Task: estimate the r²SCAN+rVV10 result for the reaction Y(MeCp)3 → Y(MeCp)2* + MeCp* (Y(MeCp)3 = tris(methylcyclopentadienyl)yttrium) at a full inhibitor layer of butanethiol (bound by BuSH → C4H9S* + ½ H2; 5.6 per nm²) on bare TiN(100) (1.78 nm² cell) (remark: not checked against measurements; a structure isn't fully relaxed; a surface atom is drawn up, over an unknown barrier; from a constrained structure, not a true saddle; its electronic state is in doubt; the reference layer relaxed to a lower form).
Answer: E_TS − E(separated reactants) 7.58 eV, surface reaction barrier starting from the adsorbed state 8.16 eV and ΔE_TS = E_TS(with inhibitor) − E_TS(without inhibitor), best site on each surface 8.21 eV

Task: estimate the r²SCAN+rVV10 result for the reaction O-H* + MoCl5 → O-MoCl4* + HCl (with that O pulled off the surface) on hydroxylated monoclinic HfO2(-111), with 2.3 terminal OH and 2.3 bridging OH per nm² (1.31 nm² cell) (remark: this method missed its lab check on barriers; a lower path may exist; includes a rearrangement of the surface; other bonds change too).
Answer: surface reaction barrier starting from the adsorbed state 1.20 eV

Task: estimate the transition-state theory on rev-vdW-DF2//r²SCAN+rVV10 result for the reaction Hf(NEtMe)4 → C12H31HfN4* + H* (by C-H scission; Hf(NEtMe)4 = tetrakis(ethylmethylamido)hafnium) at a full inhibitor layer of pyridine (bound by pyridine → pyridine*; 2.5 per nm²) on bare Ru(0001) (1.57 nm² cell, gas at 10 Pa) (remark: not checked against measurements; the inhibitors move aside, over an unknown barrier; with estimated vibrations).
Answer: Arrhenius activation energy referenced to the adsorbed state at 250 °C 0.93 eV and log10 of the first-order rate constant for reaction of the adsorbed species, in s⁻¹, at 250 °C 0.8

Q: What does rev-vdW-DF2//r²SCAN+rVV10 give for the reaction O-H* + Ir(MeCp)(chd) → O-Ir(MeCp)(chd·H)* (Ir(MeCp)(chd) = (1,3-cyclohexadiene)(methylcyclopentadienyl)iridium) on methylated amorphous SiO2 (a model of SiOCH), with 2.8 Si-CH3 and 1.4 OH per nm² (1.45 nm² cell) (remark: r2SCAN+rVV10 missed its lab check on barriers; one patch of a glass that a learned potential made; the slab may have a lower form)?
A: The surface reaction barrier starting from the adsorbed state is 1.32 eV and the E_TS − E(separated reactants) is 0.63 eV.

Q: What does transition-state theory on r²SCAN+rVV10 give for tetrakis(dimethylamido)hafnium adsorbed on a full inhibitor layer of (dimethylamino)dimethyl(octyl)silane (bound by SiMe2(nOct)(NMe2) → SiC11H26N* + CH3*; 1.3 per nm²) on bare W(110) (1.48 nm² cell) (remark: not checked against measurements; with estimated vibrations)?
A: The Arrhenius activation energy for molecular desorption (250 °C) is 0.64 eV, the log₁₀ of the Arrhenius prefactor for desorption of the intact molecule, in s⁻¹, at 250 °C is 19.1, the log10(k_des/s⁻¹) for molecular desorption at 150 °C is 11.4 and the log10(k_des/s⁻¹) for molecular desorption at 250 °C is 12.9.

Q: What does optB88-vdW//r²SCAN+rVV10 give for the reaction [C6H6N]* + Si(NCO)4 → NCO* + [C6H6N]Si(NCO)3 at a full inhibitor layer of aniline (bound by aniline → C6H6N* + ½ H2; 5.4 per nm²), less one molecule per cell, on Cu(111) (clean surface) (1.48 nm² cell) (remark: not checked against measurements)?
A: The final-state energy with products adsorbed, relative to reactants at infinite separation is -0.84 eV and the ΔE_rxn (separated reactants → separated products) is -0.05 eV.